First-principles data

Task: estimate the r²SCAN result for interstitial O near the interface of SiO2 on 4H-SiC(1-100) (0.0 Å into the 4H-SiC from interface 2, bonded to 1 C + 1 Si at charge +1, bonded to 2 Si at charge -2, Fermi level at the VBM of 4H-SiC, against O2 molecules) (remark: one site in one model; its rebonding leaves an atom further out short of a bond; its depth differs with its charge; not checked against measurements).
Answer: E_f (q = -1) 1.69 eV

Q: What does r²SCAN give for the 13 O atoms (those within 4 Å of the defect) at an O vacancy holding one H (charge -1; as H on metal; the missing O was bonded to 1 Ga and 3 Zn; nearest metals Ga at 1.8 Å, Zn at 1.9 Å, Zn at 2.5 Å, Zn at 2.9 Å and Zn at 3.3 Å) in amorphous In-Ga-Zn oxide (In:Ga:Zn = 2:1:3) (remark: not checked against measurements; a learned potential made the glass; it may ionize in a larger cell; metals trap two of the electrons, and in HSE06 such forms are almost never as stable as charge +1; without the cell's charged background, about 0.2 eV higher per unit of positive charge)?
A: The initial-state ⟨EB(defect) − EB(no defect)⟩ for the O 1s level of the same atoms is 0.02 eV.